| Formula | Case | Method | Remark | Result |
|---|---|---|---|---|
| amorphous Si3N4 with 4.3 NH2 and 4.3 NH per nm² | MoO2Cl2 adsorbed on a full inhibitor layer of HCOOH (bound by HCOOH + NH2* → CHO2* + NH3; 4.3 per nm²), less one molecule per cell,, 1.16 nm² cell, gas at 10 Pa | transition-state theory on ωB97M-V//r2SCAN+rVV10 | not checked against measurements; one patch of a glass that a learned potential made; the slab has a lower form; with estimated vibrations | log10 θ_mol,eq (fractional, non-reactive) at 400 °C -3.4 |
| gas-phase dissociation AlCl3(py) → AlCl2(py) + Cl | py: pyridine | PBE0-D3(BJ)//ωB97X-D3(BJ) | not checked against measurements | bond cleavage energy at 0 K 5.21 eV |
| gaseous triplet RuH(NHSi(OSiH3)3)(tmm)(CO)2 | tmm: trimethylenemethane | ωB97X-D3(BJ) | a species has a lower, rearranged form; a species is a high-lying triplet, not what would really form | permanent electric dipole moment (μ) 3.38 D |
| gas-phase dissociative electron attachment e⁻ + tBuSH → StBu⁻ + H | parent molecule: tert-butanethiol | r2SCAN-D4//ωB97X-D3(BJ) | not checked against measurements | reaction threshold energy from thermochemistry at 0 K 1.66 eV |
| a Si dangling bond (backed by two Si and one O) near the interface of HfO2/SiO2 on Si(001) | 0.5 Å into the Si from interface 4, the lower (001) face of Si against SiO2, total charge 0, reaction: Si• + H2 → Si-H + H | r2SCAN+rVV10 | one path at one site in one model; the released atom ends up bonded, not free; the same calculation in HSE06 missed its lab check | EIS relative to neutral DB + H2(g) -0.28 eV; ETS relative to neutral DB + H2(g) 0.74 eV; E(separated products) − E(separated reactants) 1.00 eV |
| clean Si(001)-2×1, strained by +1.5% in its plane | reaction Ge2H6(g) → GeH3* + GeH3* (dissociative adsorption; the two halves go to facing atoms of two dimer rows) at whichever two nearby dimer atoms give the lowest path (bare Si and bare Si), 2.44 nm² cell | transition-state theory on HSE06-D3(BJ)//r2SCAN+rVV10 | r2SCAN+rVV10 missed its lab check on barriers; a barrierless path may exist; a spin crossing wasn't calculated; the path was followed in a higher electronic state | log10 k (s⁻¹) for barrier crossing from the adsorbed state, 800 °C 10.8; log10 k (s⁻¹) for barrier crossing from the adsorbed state, 1000 °C 11.1 |
| substitutional Hf on the W site in freestanding 2H-WSe2 monolayer | - | rev-vdW-DF2 | not checked against measurements | neutral defect formation energy referenced to hcp Hf and bcc W -0.73 eV |
| OH-terminated m-ZrO2(-111) (4.5 bridging OH nm⁻²) | N atom (in C6H18HfN3; bonded to 2 C and Hf, and to Zr of the surface; one of 2 alike) of the adsorbed product of the step O-H* + Hf(NMe2)4 → O-Hf(NMe2)3* + HNMe2, adsorbate coverage of 0.75 per nm² | HSE06 ΔSCF on r2SCAN+rVV10 geometries | its lab check passed, but had no case like this; the product may have lower forms | N 1s core ionization energy (relative to the vacuum level of the surface with no adsorbate, calibrated using one experimental peak) 402.75 eV |
| monoclinic (P21/c) Hf0.5Zr0.5O2 with Y on 6.25% of the cation sites and compensating vacancies on 1.56% of the O sites | clamped to the polar phase's (111) plane at +2% biaxial strain, in its own lowest orientation, one quasi-random Hf15Zr15Y2O63 cell | LDA | not checked against measurements | one third of the trace of the static dielectric tensor at fixed strain 19.1; out-of-plane static permittivity at fixed strain, long axis about 55° and twofold axis about 55° from the film normal, with the normal inside the obtuse monoclinic angle 19.5; mean high-frequency relative permittivity 5.20; lowest eigenvalue of the clamped static dielectric tensor 16.5; intermediate principal static dielectric constant at constant strain 20.2; maximum principal static dielectric constant, strain-clamped 20.7 |
| low-density a-InGaZnO4 model with ρ = 5.24 g·cm⁻³ | O atom (bonded to 1 In and 2 Ga; 2.93 Å from the defect) at an O vacancy holding one H (charge +1; as H on metal; the missing O was bonded to 2 In and 1 Ga; nearest metals Ga at 1.8 Å, In at 2.3 Å, In at 2.4 Å, Ga at 3.3 Å and In at 3.4 Å) | LAK on r2SCAN geometries | such values missed their lab check; a learned potential made the glass | ¹⁷O QCC (C_Q) 4.17 MHz |
| gas-phase dissociative electron attachment e⁻ + PH2Me → PH2 + CH3⁻ | - | B2GP-PLYP-D3(BJ)//ωB97X-D3(BJ) | not checked against measurements | reaction threshold energy from thermochemistry at 0 K 2.97 eV |
| LaF3(0001) | reaction La(NH3)2* + 3 F* → La vacancy + LaF3(NH3)2(g) at a top La atom (originally bonded to 9 F), 1.33 nm² slab cell | rev-vdW-DF2//r2SCAN+rVV10 | not checked against measurements; a state may be metastable | desorption energy of the volatile etch product 4.56 eV |